Calculated properties

* Al3Sc in Pm-3m, Cl migration by the interstitial mechanism, at the highest saddle for diffusion in three dimensions, Cl next to 3 Al and 2 Sc, host Al displaced off the lattice sites: r2SCAN (remark: rough, from a coarse k-mesh) relaxation volume 32.3 Å³